crystal & symmetry & case & method & remark & result \\
\hline
Cu2PdSr & R-3m & - & r2SCAN meta-GGA & - & mean carrier speed at the Fermi energy 6.764 10⁵ m/s; orientationally averaged unscreened plasma frequency 5.613 eV; basal-plane Drude plasma energy ħω_p 6.340 eV; unscreened plasma frequency along c 3.756 eV; ⟨ρλ⟩ (orientational average) 12.75 10⁻¹⁶ Ω m²; resistivity–mean free path product in the basal plane 10.12 10⁻¹⁶ Ω m² \\
zirconium dialuminide (ZrAl2) & P6/mmm & - & HSE06 hybrid DFT & doubtful & mean carrier speed at the Fermi energy 7.697 10⁵ m/s \\
Au2PdZn & P4/mmm & - & PBEsol+SOC & doubtful & mean carrier speed at the Fermi energy 7.990 10⁵ m/s \\
PdPtSb2 & P-3m1 & - & HISS & doubtful & mean carrier speed at the Fermi energy 8.344 10⁵ m/s \\
WC & Fm-3m & - & r2SCAN-L & doubtful & mean carrier speed at the Fermi energy 7.091 10⁵ m/s \\
Ba3Ca & Fm-3m & on the lattice of Ba3Sr & WC & doubtful & mean carrier speed at the Fermi energy 1.927 10⁵ m/s \\
AgGa2W & P4/mmm & - & DFT-LDA & doubtful & mean carrier speed at the Fermi energy 6.260 10⁵ m/s \\
CdPd & Pm-3m & on the lattice of PdIn & HSE06 hybrid DFT & doubtful & mean carrier speed at the Fermi energy 8.738 10⁵ m/s \\